Computed values

Task: estimate the DD-PBE0 on HSE06 geometries result for Sn on Al's site in wurtzite AlN (space group P63mc) (charge 0, spin 1/2, about Cs symmetry, nucleus: N with 3 Al at 1.89 to 1.91 Å and 1 Sn at 2.10 Å, 2.1 Å from the atom with the most spin) (remark: this charge is never the stable one).
Answer: isotropic ¹⁴N hyperfine coupling a 11.7 MHz, axial ¹⁴N hyperfine coupling b (A∥ = a + 2b) 0.75 MHz, quadrupole coupling eQVzz/h of ¹⁴N 1.47 MHz and net spin on the atom (in its Voronoi cell) 0.013 electrons